Simulation summary

At the rVV10 level, monoclinic HfVS3Se [No. 6] shows a density of states within about 0.2 eV of the Fermi level of 0.458 states/eV per atom, a spin polarisation near the Fermi level of 85.18 %, a shear modulus (Hill average) of 24.32 GPa, a Young's modulus (Hill average) of 60.43 GPa, a largest spin moment on one atom of 1.098 μB and a Poisson's ratio (Hill average) of 0.242.
At the PBEsol level, tetragonal Ti2CrIr2NiGa2 [No. 115] shows a lattice constant a of 4.237 Å, a lattice constant c of 5.992 Å, a density of 11.28 g/cm³ and a mean distance to the nearest neighbour of 2.587 Å.
At the PBEsol level, AgAlClBr3 [P1] shows a mean electron mass of 0.37 m_e.
According to rev-vdW-DF2, ZrMo2SnSe8 [P2/m] (at 4 GPa) has a volume of 21.1 Å³/atom.
According to SevenNet-0 (machine-learned potential), IrCu15 [P-6m2] has an elastic constant C44 of 38.25 GPa, a Poisson's ratio (Hill average) of 0.365, a longitudinal speed of sound in a polycrystal of 4.577 km/s, a transverse speed of sound in a polycrystal of 2.107 km/s and an elastic Debye temperature of 308.4 K.
According to PBEsol+DMFT, orthorhombic Ru2IrCo3Ni2 [No. 47] (+1.5% (001) biaxial strain) has a largest lasting moment of a d shell in the paramagnet of 0.949 μB, a largest instantaneous moment of a d shell of 1.670 μB and a mass enhancement of the quasiparticles of 1.975.
According to BLYP, cubic V2WFe [No. 225] has a volume of 13.7 Å³/atom.
According to PET-OMat-S (machine-learned potential), monoclinic C4H7BrINTe2 [No. 9] has a volume of 18.4 Å³/atom.
At the r2SCAN level, orthorhombic Mo3C [No. 62] shows a density of states within about 0.4 eV of the Fermi level of 0.541 states/eV per atom.
According to r2SCAN, rhombohedral La2OSeF2 [No. 166] has an energy of formation of -3.81 eV/atom.
At the DD-PBE0 level, NiAs-type BaO [P63/mmc] (at 4 GPa) shows a calculated smallest direct gap of 4.249 eV. Experimentally, BaO (NaCl type, Fm-3m) at ambient pressure has a smallest direct gap of 3.98 eV (single crystal, 2 K, direct gap at X point).
According to PET-OMat-S (machine-learned potential), orthorhombic SmPtGe [No. 63] has an elastic Debye temperature of 224.6 K.